Computed values

Task: estimate the PET-OMat-S (machine-learned potential) result for sodium lanthanum thallium iodide (NaLaTl₂I₆) (space group R3).
Answer: elastic constant C44 5.07 GPa and Poisson's ratio (Hill average) 0.344

Q: What does MACE-MPA-0 (machine-learned potential) give for intermetallic Ta₂Mo (space group P4/mmm)?
A: The elastic constant C44 is 44.74 GPa, the Poisson's ratio (Hill average) is 0.382, the longitudinal speed of sound in a polycrystal is 4.766 km/s, the transverse speed of sound in a polycrystal is 2.086 km/s and the elastic Debye temperature is 270.9 K.

Q: What does PET-OMat-S (machine-learned potential) give for yttrium telluride (Y₅Te) (space group P4/mmm)?
A: The elastic constant C44 is 30.33 GPa, the Poisson's ratio (Hill average) is 0.290, the longitudinal speed of sound in a polycrystal is 3.674 km/s, the transverse speed of sound in a polycrystal is 1.996 km/s and the elastic Debye temperature is 211.3 K.

Task: estimate the MACE-MPA-0 (machine-learned potential) result for intermetallic Ca₂Ir₄ZnGa₃ (space group P4̄m2).
Answer: elastic constant C44 31.08 GPa and Poisson's ratio (Hill average) 0.370

Q: What does EAM (force field) give for intermetallic MoCo₃Ni₄ (space group I4/mmm)?
A: The elastic constant C44 is 108.6 GPa, the Poisson's ratio (Hill average) is 0.361, the longitudinal speed of sound in a polycrystal is 4.983 km/s, the transverse speed of sound in a polycrystal is 2.321 km/s and the elastic Debye temperature is 345.0 K.

Q: What does PET-OMat-S (machine-learned potential) give for intermetallic TiFe₂Co₅ (space group I4/mmm)?
A: The elastic constant C44 is 114.1 GPa, the Poisson's ratio (Hill average) is 0.329, the longitudinal speed of sound in a polycrystal is 5.553 km/s, the transverse speed of sound in a polycrystal is 2.804 km/s and the elastic Debye temperature is 412.4 K.

Task: estimate the EAM (force field) result for intermetallic Co₃PdNi₄ (space group R3m).
Answer: elastic constant C44 57.70 GPa and Poisson's ratio (Hill average) 0.331

Q: What does PET-MAD-S 1.6 (machine-learned potential) give for silver cadmium aluminum selenide (AgCd₂AlSe₄) (space group I4̄2m)?
A: The elastic constant C44 is 23.16 GPa, the Poisson's ratio (Hill average) is 0.355, the longitudinal speed of sound in a polycrystal is 3.728 km/s, the transverse speed of sound in a polycrystal is 1.769 km/s and the elastic Debye temperature is 198.4 K.

Q: What does SevenNet-l3i5+D3(BJ) (machine-learned potential) give for potassium silver fluoride (KAgF₆) (space group R3̄m)?
A: The elastic constant C44 is 6.31 GPa, the Poisson's ratio (Hill average) is 0.353, the longitudinal speed of sound in a polycrystal is 3.236 km/s, the transverse speed of sound in a polycrystal is 1.541 km/s and the elastic Debye temperature is 209.2 K.

Q: What does MACE-MPA-0 (machine-learned potential) give for niobium vanadium carbide (Nb₄V₂C₃) (space group P31m)?
A: The elastic constant C44 is 51.50 GPa, the Poisson's ratio (Hill average) is 0.359, the longitudinal speed of sound in a polycrystal is 6.763 km/s, the transverse speed of sound in a polycrystal is 3.171 km/s and the elastic Debye temperature is 451.2 K.

Task: estimate the MACE-MPA-0 (machine-learned potential) result for K₂Pb₂AsSb (space group P3m1).
Answer: elastic constant C44 9.40 GPa, Poisson's ratio (Hill average) 0.307, longitudinal speed of sound in a polycrystal 2.395 km/s, transverse speed of sound in a polycrystal 1.265 km/s and elastic Debye temperature 126.3 K

Task: estimate the GGA-PBEsol result for Ga5NP3As (space group R3m).
Answer: elastic constant C44 44.36 GPa, Poisson's ratio (Hill average) 0.276, Vickers hardness (empirical estimate) 6.992 GPa, longitudinal speed of sound in a polycrystal 5.653 km/s, transverse speed of sound in a polycrystal 3.144 km/s and elastic Debye temperature 392.0 K